compound  case  theory  remark  distance from the Na atom to its nearest neighbour, O (charge +4) [Å]  displacement of the Na atom from the lattice site (charge +4) [Å]  distance from the Na atom to its nearest neighbour, O (charge +1) [Å]  displacement of the Na atom from the lattice site (charge +1) [Å]  distance from the Na atom to its nearest neighbour, O (charge 0) [Å]  displacement of the Na atom from the lattice site (charge 0) [Å]
zeta-Nb2O5  Na on the Nb site  DD-RSH-CAM  this charge state isn't settled  2.14  0.11  2.18  0.31  2.19  0.18